{"formula": "trigonal InGa2As2Sb", "sg": "#156", "case": "uniaxially strained by +2.4% along [1-100]", "xc": "PBEsol", "calculated band gap [eV]": 0.00}
{"formula": "tetragonal Cs2HgF4 (cesium mercury fluoride)", "sg": "#139", "case": "(001) biaxial strain, ε = -3%", "xc": "PBE+D3(BJ)", "calculated band gap [eV]": 2.03}
{"formula": "trigonal Pb3Ge2Si", "sg": "#156", "case": "under an applied pressure of 1.5 GPa", "xc": "WC", "calculated band gap [eV]": 0.00}
{"formula": "orthorhombic HfZrN (hafnium zirconium nitride)", "sg": "#65", "case": "(100) biaxial strain, ε = -3.6%", "xc": "PBE", "calculated band gap [eV]": 0.00}